Simulation summary

PET-MAD-S 1.6 (machine-learned potential) gives CsRbInGaO4 (space group I-4) (6 GPa) a mean atomic volume of 17 Å³/atom.
PBEsol gives Sr2Ta2O7 (space group Cmcm) (+2.25% shear deformation between [100] and [001]) a strain energy Es of 2.181 meV per atom and a τ of 2.237 GPa.
optB88-vdW predicts that Rb2RuClBr5 (space group I4mm) has a magnetic moment per atom of 0.2 μB/atom.
PET-OMat-S (machine-learned potential) predicts that MgRh5 (space group R32) ((0001) in-plane biaxial strain of -1.2%) (remark: without LO-TO splitting) has an ω_max(Γ) of 310 1/cm.
r²SCAN predicts that Mo2Si (space group I4/mcm) (+5.4% shear deformation between [100] and [001]) (remark: without LO-TO splitting) has an ω_max(Γ) of 480 1/cm.
HSE06 predicts that Ba2N2H (space group C2/c) (remark: without LO-TO splitting) has an ω_max(Γ) of 1351 1/cm.
LDA predicts that SnGe (space group P-6m2) (uniaxial strain ε = -2% along [0001]) has an average DOS within approximately ±0.2 eV of the Fermi level of 0.053 states/eV per atom, a strain energy Es of 4.203 meV per atom and a uniaxial stress (+ tensile, − compressive) of -2.410 GPa.
Experiment gives SrMoO3 (Pm-3m) a formation enthalpy of -295.6 kcal/mol (298 K). HSE06 gives SrMoO3 (space group C2/m) (remark: doubtful) an E_form of -2.3 eV atom⁻¹.